elementary step Al(CH₃)₂Cl(ads) + ZrF₄(ads) → Al(CH₃)₂ClF(ads) + ZrF₃(ads) on Al-terminated D0_23 ZrAl₃(110)
functional: optB88-vdW//rev-vdW-DF2
remark: the same calculation in rev-vdW-DF2 missed its lab check; only an estimate, as no saddle converged; further bonds break past the saddle
energy barrier measured from the isolated adsorbed reactants: 1.37 eV

H/Si(111) (H-capped everywhere but the reacting site), band of the Ge-H stretch of GeH bonded to three Si (one mode per cell) at the reacting site before the step Cl* + H* → HCl(g) (at two neighbouring top atoms (Ge-Cl and Ge-H)), 1.2 nm² cell
functional: r2SCAN+rVV10
mean bond distance of the stretching bonds: 1.538 Å
Cartesian force constant of the bonded pair projected onto the bond axis: 15.1 eV/Å²